DFT results

Task: estimate the DFT-r2SCAN result for an O atom (bonded to 2 In and 1 Zn; 2.88 Å from the defect) at an O vacancy (charge 0; the missing O was bonded to 2 In, 1 Ga and 1 Zn; nearest metals Ga at 1.6 Å, Zn at 1.7 Å, In at 2.5 Å, In at 3.2 Å and Ga at 3.8 Å) in low-density a-InGaZnO4 model with ρ = 5.24 g·cm⁻³ (remark: such values missed their lab check; a learned potential made the glass; the sign means little, as η is near 1).
Answer: ¹⁷O QCC (C_Q) 4.42 MHz and EFG asymmetry parameter η 0.93

Task: estimate the r2SCAN+rVV10 result for the band of the twist of CH2 bonded to C and Si (mixed with the rock of CH3 bonded to C; the higher in wavenumber of 2 such; one mode per cell) at the reacting site after the step O-H* + Si(nPr)(OMe)3 → O-Si(nPr)(OMe)2* + MeOH on α-cristobalite SiO2(101) with 4.9 single silanols per nm² (1.6 nm² cell) (remark: such values missed their lab check in r2SCAN+rVV10; the product may have lower forms).
Answer: harmonic frequency 1212 cm-1